DFT results

- Li2CdLa3Pd3 (Amm2, No. 38): DFT-PBEsol ΔHf -0.6 eV atom⁻¹
- CsLiTeCl6 (P312, No. 149): DFT-HSE06 (remark: doubtful: it includes the strain energy of another functional's geometry) ΔHf -1.2 eV atom⁻¹
- SrThBr6 (Pmma), sheet, 1 layer: rev-vdW-DF2 (remark: doubtful: it includes the strain energy of another functional's geometry) ΔHf -2.1 eV atom⁻¹
- Ni2AgSi (P4/mmm): DFT (LDA) (remark: doubtful: it includes the strain energy of another functional's geometry) ΔHf -0.3 eV atom⁻¹
- Cu2ZrSSeTe (C2/m, No. 12): DFT-HSE06 ΔHf -0.9 eV atom⁻¹
- RuCoCu4Au3 (Imm2, No. 44): DFT-r2SCAN ΔHf 0.2 eV atom⁻¹
- BiSbSeTe2 (Cm, No. 8): r²SCAN+D4 (remark: doubtful: it includes the strain energy of another functional's geometry) ΔHf -0.3 eV atom⁻¹
- SrPdTe (I41md, No. 109): optB88-vdW (remark: doubtful: it includes the strain energy of another functional's geometry) ΔHf -1.1 eV atom⁻¹
- Na2MgIrO4 (P2/m, No. 10): MS-B86bl (remark: doubtful: it includes the strain energy of another functional's geometry) ΔHf -1.4 eV atom⁻¹
- LaPrNi4In2 (C2/m, No. 12): DFT-PBEsol ΔHf -0.4 eV atom⁻¹
- CaZnAs (C2/m, No. 12): r²SCAN+rVV10 ΔHf -0.9 eV atom⁻¹
- Sn2GeTe4 (C2/m, No. 12): DFT-PBEsol ΔHf -0.2 eV atom⁻¹
- Li2SeO4 (P4122, No. 91): SOGGA (remark: doubtful: it includes the strain energy of another functional's geometry) ΔHf -1.4 eV atom⁻¹ [observed: Li2SeO4 (R-3): formation enthalpy = -1127.7 kJ/mol (single crystal, 298.15 K, solution calorimetry)]
- KBaMo6Te6 (P-6, No. 174): optB86b-vdW (remark: doubtful: it includes the strain energy of another functional's geometry) ΔHf -0.6 eV atom⁻¹
- LuScC3N6 (R3): r²SCAN+rVV10 (remark: doubtful: it includes the strain energy of another functional's geometry) ΔHf -0.9 eV atom⁻¹
- Ti2PdSi2 (P4/mbm, No. 127): r²SCAN+SOC (remark: doubtful: it includes the strain energy of another functional's geometry) ΔHf -0.8 eV atom⁻¹
- HfSnTaSe6 (R3): DFT (LDA) (remark: doubtful: it includes the strain energy of another functional's geometry) ΔHf -0.8 eV atom⁻¹
- BaIrNiSi2 (I-4m2, No. 119): DFT-HSE06 (remark: doubtful: it includes the strain energy of another functional's geometry) ΔHf -0.7 eV atom⁻¹
- Hf4SSeTe6 (Pm): SevenNet-0+D3(BJ) (machine-learned potential) ΔHf -0.9 eV atom⁻¹
- Rb3K2AgSb2 (R-3m, No. 166): MS-B86bl (remark: doubtful: it includes the strain energy of another functional's geometry) ΔHf -0.4 eV atom⁻¹
- Ba3Ag2Au2In2 (Cm): DFT-r2SCAN ΔHf -0.5 eV atom⁻¹
- ScBi2SbSe6 (Cm, No. 8): rVV10 ΔHf -0.7 eV atom⁻¹
- orthorhombic CaGeO3 perovskite: r²SCAN+rVV10 ΔHf -2.6 eV atom⁻¹ [observed: CaGeO3 (triclinic, P-1): formation enthalpy = -1285.3 kJ/mol (298 K)]
- Mo10CuRhAl4 (I-42m): optPBE-vdW (remark: doubtful: it includes the strain energy of another functional's geometry) ΔHf -0.1 eV atom⁻¹